First-principles data

PBEsol ΔSCF on r²SCAN geometries gives Al on Hf's site next to Ta on Hf's site in monoclinic HfO2 in P21/c (charge 0, atom: Ta with 7 O at 1.95 to 2.26 Å, part of the defect) (remark: such values missed their lab check, which had only other elements; the frozen core may make Ta's shifts 10 to 20% too large) a Ta 4f BE shift referenced to the tantalum-on-hafnium defect with charge +1 of -0.42 eV.